First-principles data

We ran RPBE on H at the Σ17 (410) symmetric tilt grain boundary ([001] tilt axis) in fcc Cu (one solute atom per 0.79 nm²) (remark: the same calculation in r2SCAN missed its lab check) and found that its solute trapping energy at the most stable trap site relative to an interstitial site in bulk Cu, negative if trapped is -0.22 eV.
We ran DFT-PBEsol on H at the coincidence interface of Cu(111) with Ta-terminated WC-type TaN(0001) (one solute atom per 0.66 nm², matched at 4:3 surface cells, rotated by 30°, TaN strained by -0.6% and -0.6%) (remark: not checked against measurements; an idealized interface, with no sites tried inside the TaN) and found that its solute trapping energy at the most stable trap site relative to an interstitial site in bulk Cu, negative if trapped is -0.56 eV.
When B at the coincidence interface of Cu(111) with β-Si3N4(0001) (one solute atom per 0.50 nm², matched at 9:1 surface cells, rotated by 0°, Si3N4 strained by -0.3% and -0.3%) is calculated with DFT-PBEsol (remark: not checked against measurements; an idealized interface, with no sites tried inside the Si3N4), the solute trapping energy at the most stable trap site relative to an interstitial site in bulk Cu, negative if trapped is -0.94 eV.
When O at the coincidence interface of Cu(111) with two sheets of graphene (most stable interstitial site, one solute atom per 0.66 nm², matched at 12:13 surface cells, rotated by 16.1°, graphene strained by -1.5% and -1.5%) is calculated with r2SCAN+rVV10 (remark: not checked against measurements; an idealized interface, with no sites tried inside the graphene), the segregation energy relative to an interstitial site in bulk Cu (negative = favorable segregation) is -1.73 eV.
When oxygen at the coincidence-lattice interface between the (001) faces of Cu and TiN (one solute atom per 0.83 nm², matched at 13:9 surface cells, rotated by 33.7°, TiN strained by 1.5% and 1.5%) is calculated with DFT-r2SCAN (remark: not checked against measurements; an idealized interface, with no sites tried inside the TiN), the solute trapping energy at the most stable trap site relative to an interstitial site in bulk Cu, negative if trapped is -2.20 eV.
When N at the coincidence interface of Cu(111) with O-terminated α-quartz SiO2(0001) (substituting on the most compressed Cu site, one solute atom per 0.66 nm², matched at 4:1 surface cells, rotated by 0°, SiO2 strained by 2.8% and 2.8%) is calculated with DFT-r2SCAN (remark: not checked against measurements; an idealized interface, with no sites tried inside the SiO2; the solute relaxes over 1 Å off that site), the segregation energy relative to an interstitial site in bulk Cu (negative = favorable segregation) is 0.14 eV.